According to DFT (r2SCAN), SrSc₁₈Hf₅N₂₄ in I4/mmm has a heat of formation of -2.10 eV/atom.